First-principles data

amorphous Al2O3 with 7.2 OH per nm², reaction O-[C3H9Si]* + MoOCl4 → O-MoOCl3* + [C3H9Si]Cl at a full inhibitor layer of (dimethylamino)trimethylsilane (bound by SiMe3(NMe2) + H* → SiC3H9* + C2H7N; 2.7 per nm²), less one molecule per cell,, 1.11 nm² cell, gas at 10 Pa | transition-state theory on optB88-vdW//r2SCAN+rVV10 (remark: not checked against measurements; one patch of a glass that a learned potential made; the slab has a lower form; with estimated vibrations) | log10 of the first-order rate constant for reaction of the adsorbed species, in s⁻¹, at 400 °C: 5.0
gas-phase reaction TiCl4(NH2Me) → TiCl4 + MeNH2 | PBE0-D3(BJ) | Ti-N bond length to the leaving ligand in the reactant: 2.279 Å | total Wiberg-Mayer bond order to the leaving ligand: 0.33 | relaxed stretching force constant of the bond being broken: 83 N/m | Q_Bader(L), L = leaving ligand, reactant geometry: 0.11 e | electronic bond dissociation energy without fragment relaxation: 131 kJ mol⁻¹